Computed values

CaCoLaNbO6 (space group Pc, No. 7) was studied in HSE, where its volume equals 12.3 A^3/atom.
Ge3Y5 (space group P63/mcm, No. 193) was studied in r2SCAN, harmonic, where its softest optical mode frequency at the Γ point (r2SCAN, negative for an unstable mode) equals 36 1/cm, its highest Γ-point phonon frequency without LO-TO splitting (r2SCAN) equals 211 1/cm, its ω_min at cell-doubling q-points (r2SCAN, negative if imaginary) equals 43 1/cm, its frequency of the most unstable phonon mode from r2SCAN (negative, or 0 if all modes are stable) equals 0 1/cm, its maximum phonon frequency (r2SCAN) equals 215 1/cm and its phonon DOS centroid (r2SCAN) equals 135 1/cm.